BCl₃ on a free-standing MoSe₂ monolayer, molecular adsorption, coverage 0.66 nm⁻²
functional: r2SCAN+rVV10
closest-contact distance between adsorbate B and surface Se atoms not bonded to each other: 3.37 Å
largest B-Cl bond length change, adsorbed minus free molecule: 0.003 Å

rutile SnO2 (P42/mnm), Zn on Sn's site, charge +1, spin 3/2, about Cs symmetry, nucleus: Sn with 6 O at 2.02 to 2.18 Å, 3.7 Å from the atom with the most spin, mean of 2 alike
functional: DFT-HSE06
remark: a lower, rearranged state exists
net spin within the atom's Voronoi cell: -0.007 electrons
atomic s spin population ρ_s (PAW sphere): -0.004 electrons
atomic p spin population ρ_p (PAW sphere): -0.007 electrons
atomic d spin population ρ_d (PAW sphere): -0.002 electrons
atomic f spin population ρ_f (PAW sphere): 0.001 electrons

θ-Al2O3 (C2/m), N on O's site next to a vacancy of Al, charge +1, spin 1/2, on the Al site with 4 O at a mean 1.77 Å and the O site with 3 Al at a mean 1.83 Å, about C1 symmetry, nucleus: Al with 6 O at 1.85 to 2.00 Å, part of the defect, 2.73 Å from the atom with the most spin
functional: PBEsol on HSE06 geometries
²⁷Al C_Q: 6.23 MHz
net spin within the atom's Voronoi cell: 0.000 electrons

diamond cubic Si (Fd-3m), In on Si's site next to Se on Si's site, in its lowest form at each charge
functional: DFT-HSE06
relaxation volume of the defect with charge 0: 15.3 Å^3
slope of the defect formation energy versus biaxial strain in the (001) plane (tensile positive) for charge state 0: -117 meV/%
lowest slope of formation energy vs. tensile strain among defect orientations, uniaxial stress along [110], charge 0: -75 meV/%
highest slope of formation energy vs. tensile strain among defect orientations, uniaxial stress along [110], charge 0: -35 meV/%

C2H6 adsorbed on Al/Ru-terminated RuAl(110)
functional: detailed balance with unit sticking on optB88-vdW//rev-vdW-DF2
remark: the same calculation in rev-vdW-DF2 missed its lab check on binding energies
base-10 logarithm of the desorption rate constant in s⁻¹ at 200 °C: 10.7
base-10 logarithm of the desorption rate constant in s⁻¹ at 300 °C: 11.4
base-10 logarithm of the desorption rate constant in s⁻¹ at 400 °C: 11.8

a-La₂O₃, reaction La-O + H2 → La-H + H-O of one molecule with one La-O bond, one site picked for a low TS, d(La–O) = 2.44 Å, CN(attacked La) = 6 O, CN(leaving O) = 4 La, ∠La–O–La = 90°, 119°, 137° to the bond
functional: PBE0-D3(BJ) on r2SCAN+rVV10 geometries
remark: a learned potential made the glass
computed Γ-point band gap of the cell before the molecule is introduced: 5.41 eV
computed Γ-point band gap of the supercell in the pre-reaction complex: 5.52 eV

GeH4 adsorbed on Ge(100)-(2×1), with one H on each dimer atom, coverage 0.78 per nm², intact
functional: r2SCAN+rVV10
closest-contact distance between adsorbate Ge and surface H atoms not bonded to each other: 3.05 Å
largest Ge-H bond length change, adsorbed minus free molecule: 0.006 Å

zinc blende AlN with Zn on 12.5% of the cation sites and W on 4.17% of the cation sites, stress-free, one quasi-random Al40Zn6W2N48 cell
functional: DFT (LDA)
remark: the same calculation in HSE06 missed its lab check
computed band gap (counting any defect levels): 0.77 eV